formula; case; functional; remark; log10(k_des/s⁻¹) for molecular desorption at 150 °C
a-SiO2 slab with 4.1 surface OH per nm²; "tetrakis(ethylmethylamido)hafnium adsorbed on a full inhibitor layer of bis(dimethylamino)dimethylsilane (bound by SiMe2(NMe2)2 + H* → SiC4H12N* + C2H7N; 2.1 per nm²), less one molecule per cell,, lateral cell area: 1.45 nm²"; transition-state theory on rev-vdW-DF2//r2SCAN+rVV10; "not checked against measurements; one patch of a glass that a learned potential made; the reference layer relaxed to a lower form; the slab has a lower form; with estimated vibrations"; 11.7